First-principles data

Formula	Space group	Case	Method	Result
In6Si2O7	P-3	-	r2SCAN	average volume per atom 19.3 A^3/atom
ReO3-type AlF3	-	(210)-oriented surface	r2SCAN+rVV10	surface energy 1.08 J/m2
wurtzite-derived Mg2N3P	-	-	r2SCAN	magnetization M 0.00 μB/atom
BrClTl	Fmm2, #42	-	HSEsol	E_f -0.78 eV/atom
Ti2MnB2 (titanium manganese boride)	P4/mbm, #127	-	r2SCAN	ρλ figure of merit 19.3 10⁻¹⁶ Ω m²; ρλ along the best axis 10.5 10⁻¹⁶ Ω m²; worst-axis ρλ product 33.1 10⁻¹⁶ Ω m²; net transport spin polarization along the majority-spin direction 0.00 %
Al2GeMgN4	I-42m, #121	-	HSE06	average volume per atom 11.0 A^3/atom
ClInS	Pmmn, #59	-	r2SCAN+rVV10, at 300 K with vibrations	V(300 K) from r2SCAN with phonon contributions 24.25 A^3/atom
CaGdAlO4 (calcium gadolinium aluminum oxide)	I4mm, #107	-	r2SCAN	largest local moment 6.85 μB; saturation magnetization 0.00 T; energy by which FM order is favored over the best competing order -1 meV per magnetic atom